Computed values

According to DFT-HSE06, O on N's site with added H near the interface of Al2O3 on GaN(0001) (4.1 Å from the Al$_{2}$O$_{3}$/Ga-face GaN(0001) interface (interface 1), on the GaN side) (remark: one site in one model; the passivant doesn't stay bonded at the defect; not checked against measurements) has a hydrogen binding energy (> 0 if bound) relative to the interstitial 5.1 Å within GaN, E$_{F}$ at the CBM of GaN of 1.10 eV.